Computed values

We ran r2SCAN+rVV10 on the reaction [C4H9S]* + ZrCl4 → Cl* + [C4H9S]ZrCl3 at a full inhibitor layer of butanethiol (bound by BuSH + OH* → C4H9S* + H2O; 3.3 per nm²) on amorphous HfO2 with 6.7 OH per nm² (1.19 nm² cell) (remark: not checked against measurements; one patch of a glass that a learned potential made) and found that its reaction energy (from the separated reactants to the separated products) is 0.30 eV.